DFT results

- AlSc (space group Pm-3m, no. 221), vacancy-mediated migration of Mn, Sc sublattice, paired with V_Sc, rich limits at the elemental references or the onset of spontaneous vacancy formation, other compounds not considered: optB86b-vdW on r2SCAN geometries (remark: the same calculation in r2SCAN missed its lab check; the whole cell distorts, so it may depend on the cell's size; an upper bound; diffusion in real samples may be far faster) activation energy of diffusion with equilibrium vacancies (Sc-rich) 2.62 eV, activation energy of diffusion with equilibrium vacancies (Al-rich) 1.67 eV
- otherwise H-covered InN(0001), reaction H2(g) + C2H5* → H* + C2H6(g) (exchange with a surface group; the molecule's H atom bonds to the surface group's C atom, and the rest of the molecule stays on the surface) at a surface In atom, H on three top atoms in four, a neighbouring In bears H, 1.30 nm² cell: transition-state theory on ωB97M-V//r2SCAN+rVV10 (remark: not checked against measurements) log10 of the rate of crossing the barrier in s⁻¹ (from the gas at 1 Torr, per free site, 400 °C) -4.3, log10 of the rate of crossing the barrier in s⁻¹ (from the gas at 1 Torr, per free site, 550 °C) -2.9, log10 of the rate of crossing the barrier in s⁻¹ (from the gas at 1 Torr, per free site, 700 °C) -1.9
- a-InGaZnO4 (6.9 OH/nm²), band of the antisymmetric deformation of CH3 bonded to Si (6 modes per cell) at the reacting site after the step O-H* + SiMe3(NMe2) → O-SiMe3* + HNMe2, 1.2 nm² per periodic cell: PBEsol (remark: not checked against measurements; one small patch, and a learned potential made the glass; the product may have lower forms) infrared intensity (per cell, field normal to the surface) 4.6 km/mol
- 4H-SiC, pair made of a C self-interstitial and the H interstitial (C_i–H_i), overall spin moment 0 μB when the defect charge is +1, 1 μB when it is 0: r²SCAN (remark: from an extrapolated curve; such barriers missed their lab check, and real ones can be far lower) classical capture barrier from the configuration-coordinate curves (electron capture at charge +1) 0.92 eV
- monoclinic Ga2O3, pair made of substitutional Fe on the Ga site and substitutional Li on the Ga site (FeGa–LiGa), charge -2, spin 5/2, on the Ga site with 6 O at a mean 2.00 Å and the Ga site with 6 O at a mean 2.00 Å, about C1 symmetry, nucleus: Fe with 6 O at 1.86 to 2.24 Å, part of the defect and with the most spin: PBEsol on HSE06 geometries (remark: transition-metal guests' couplings missed their lab check; the orbital term is left out, and may be large) isotropic ⁵⁷Fe hyperfine coupling a -16.3 MHz, axial ⁵⁷Fe hyperfine coupling b (A∥ = a + 2b) 0.17 MHz
- the reaction Ti(N(CH3)2)3(Cp)* → Ti(N(CH3)2)3* + (Cp)* on Si-terminated C54-TiSi2(111) precovered with 8.8 Si per nm², 1.82 nm² cell: harmonic transition-state theory on rev-vdW-DF2 (remark: this method missed its lab check on clean surfaces' barriers; the search may have missed a lower arrangement of the layer; may be too fast, as any rise to the separated fragments isn't counted) log10 of the forward rate constant in s⁻¹ (200 °C) 0.7, log10 of the forward rate constant in s⁻¹ (300 °C) 3.1, log10 of the forward rate constant in s⁻¹ (400 °C) 4.8, log10 of the reaction probability per collision from the gas (300 °C) -5.4
- non-polar orthorhombic (Pbcn) Hf0.5Zr0.5O2 with Sn on 6.25% of the cation sites, clamped to the polar phase's (001) plane at 0% biaxial strain, in its own lowest orientation, one quasi-random Hf15Zr15Sn2O64 cell: r2SCAN+rVV10 (remark: not checked against measurements) energy relative to the polar Pca21 film 79.0 meV per formula unit
- Nb(110) surface carrying 6.5 adsorbed iodine atoms per nm², with no termination before adsorption, reaction 1/2 I2(g) → I(surface), 0.92 nm² slab cell: rev-vdW-DF2//r2SCAN+rVV10 (remark: r2SCAN+rVV10 missed its lab check) mean reaction energy (from zero up to this coverage) -2.66 eV, mean reaction energy (from 4.3 per nm² up to this coverage) -2.22 eV